First-principles data

BLYP predicts that a neutral vacancy on the arsenic sublattice (site 1 of 3) in Al5As5GaP (No. 146) (24-atom cell) (remark: doubtful) has a net spin moment of the cell of 0.400 μB and a largest spin moment on one atom of 0.081 μB.
DFT-PBEsol predicts that Hf substituting for Zr in ZrNb3C2N2 (P4/mmm) (1 in 4) has a density of states within about 0.4 eV of the Fermi level of 0.384 states/eV per atom.
DFT-PBEsol gives AlCFeNi2 (No. 123) a volume of 10.3 Å³/atom.
DFT-HSE06 predicts that the (101) surface of PdTl2 (I4/mcm) (4.4 Å film) (remark: doubtful: it includes the strain energy of another functional's geometry) has a surface energy of 0.54 J/m2.
r2SCAN+rVV10 predicts that nitrogen-site phosphorus (site 2 of 4) in N2ScY (No. 10) (1 in 12) has a calculated gap between filled and empty levels of 0.065 eV.
HISS+SOC gives BaGe2 (P6/mmm) (remark: doubtful) a density of states within about 0.4 eV of the Fermi level of 0.449 states/eV per atom.
optB88-vdW predicts that a neutral Nb-on-W antisite in TiW2NbSe8 (P-6m2) (36-atom cell) has a density of states within about 0.4 eV of the Fermi level of 0.469 states/eV per atom.
HSE12 predicts that neutral hydrogen at an interstitial site in AlBaO6Ti2 (No. 8) (30-atom cell) has a calculated widest gap near the Fermi level of 1.198 eV, a calculated gap between filled and empty levels of 0.000 eV, a net spin moment of the cell of 2 μB and a largest spin moment on one atom of 0.878 μB.
DFT-HSE06 predicts that NbO11PbTaV2 (No. 160) (remark: doubtful: the cell and its end members may not have kept one structure) has an energy of mixing from PbTa2V2O11 and PbNb2V2O11 in the R-3m structure of -3.731 meV/atom.
r2SCAN+rVV10 predicts that a neutral copper-on-nickel antisite in Heusler CuNi2Sb (32-atom cell) has a density of states within about 0.4 eV of the Fermi level of 0.454 states/eV per atom.
DFT-PBEsol gives Nb2RuTe4 (C2/m) a calculated band gap of 0.00 eV.
DFT-PBEsol gives a neutral vacancy on the zirconium sublattice (site 2 of 2) in In5TiZr4 (No. 123) (40-atom cell, from the pure elements) a formation energy of 1.52 eV.
DFT-r2SCAN gives the (001) face of CoScZr2 (No. 62) (8.5 Å film) a work function of 3.90 eV.
r2SCAN+D3(BJ) predicts that a sheet of TaMoS3Se (Cm) (1 layer) has a mean distance to the nearest neighbour of 2.446 Å, a height between the outermost atoms of 3.245 Å, a lattice constant a of 3.299 Å and a lattice constant b of 5.709 Å.
DFT (LDA) gives a neutral vacancy on the calcium sublattice in AlCaSiZn2 (No. 119) (25-atom cell, from the pure elements) (remark: doubtful: it includes the strain energy of another functional's geometry) a formation energy of 3.16 eV.
DFT-PBEsol gives manganese-site cobalt in Al2MnV (No. 123) (1 in 8) a lattice constant a of 2.713 Å, a lattice constant c of 7.180 Å, a mean distance from the doped site to its 12 nearest neighbours of 2.588 Å and a change in volume per atom of -1.292 %.
rev-vdW-DF2 gives Au substituting for Ag in Pt3Ag (P-6m2) (1 in 9) a density of states within about 0.4 eV of the Fermi level of 1.150 states/eV per atom.
DFT-r2SCAN predicts that Al4NP3 (No. 160) has a hole mass (harmonic mean over directions) of 0.407 m_e, a shear modulus (Hill average) of 48.13 GPa, a Young's modulus (Hill average) of 124.8 GPa, an elastic constant C11 of 159.2 GPa and an elastic constant C12 of 76.05 GPa.
DFT-r2SCAN predicts that niobium-site tantalum (site 3 of 3) in C8Nb3Si5 (No. 156) (16.7% Ta) has a density of states within about 0.4 eV of the Fermi level of 0.316 states/eV per atom.
DFT-r2SCAN gives magnesium-site zinc in Mg2PdSc (No. 63) (1 in 12) a lattice constant a of 3.915 Å, a lattice constant b of 9.776 Å, a lattice constant c of 8.279 Å, a mean distance from the doped site to its 12 nearest neighbours of 3.003 Å and a change in volume per atom of -1.678 %.
DFT-r2SCAN predicts that a neutral vacancy on the phosphorus sublattice (site 2 of 2) in Al2As3Ga3P2 (No. 8) (30-atom cell) has a mean outward shift of the defect site's first shell of neighbours of -0.149 Å and a largest shift of a host atom of 0.569 Å.
r2SCAN-L predicts that a neutral sulfur interstitial in S7Se3Sn4Ta (No. 156) (45-atom cell, from the pure elements) (remark: doubtful: it includes the strain energy of another functional's geometry) has a formation energy of 1.66 eV.
DFT-r2SCAN predicts that the (010) face of Co2GeSn (No. 14) (9.4 Å film) has a mean distance to the nearest neighbour of 2.359 Å, a distance between the film's outermost nuclei of 8.564 Å and a shortest distance between two atoms of 2.259 Å.
DFT-r2SCAN predicts that the (11-20) face of Cl6MgRbRh (No. 149) (12.5 Å film) has an ionization energy of 6.93 eV.